Compound, Symmetry, System, Method, Remark, Thermoelectric power (TEP) at room temperature with doping of 1e+18 per cubic centimetre [μV/K], Thermoelectric power (TEP) at room temperature with doping of 1e+19 per cubic centimetre [μV/K], Thermoelectric power (TEP) at room temperature with doping of 1e+20 per cubic centimetre [μV/K], Thermoelectric power (TEP) at room temperature with doping of 1e+21 per cubic centimetre [μV/K]
Ca4SnSe5, C2/m, hole-type charge carriers, HSE06 + SOC, -, 599, 401, 209, 66
Cs2LiScCl6, R-3m, hole-type charge carriers, r2SCAN + SOC, -, 616, 420, 240, 133
Cu2C3N3H3I2, Cmc21, CB electrons, r2SCAN + SOC, "The undoped crystal's own electrons and holes change the coefficient by 10 μV/K or more up to 10¹⁹ per cm³ at 900 K, and the second set's often at heavier doping and lower temperature too. Those values, of which some even have their sign reversed, hang on the gap, and on giving electrons and holes the same relaxation time. r2SCAN usually makes a gap too narrow. HSE06 gives these bands a gap of 2.00 eV", -660, -462, -267, -93
La2Hf2O7 (LHO), Cmc21, hole-type charge carriers, HSE06 + SOC, "The holes are so heavy that they may hop rather than move in bands, which the calculation assumes", 706, 508, 314, 150